According to r²SCAN + transition-state theory, V_O in amorphous In-Zn-O (In:Zn = 1:2 at. ratio) (156-atom supercell, sample 3) (remark: a learned potential made the glass; not checked against measurements) has a log₁₀(D / cm² s⁻¹) in charge state +2 at 100 °C of -19.4, a log₁₀(D / cm² s⁻¹) in charge state +2 at 200 °C of -15.7, a log₁₀(D / cm² s⁻¹) in charge state +2 at 300 °C of -13.2 and a log₁₀(D / cm² s⁻¹) in charge state +2 at 400 °C of -11.5.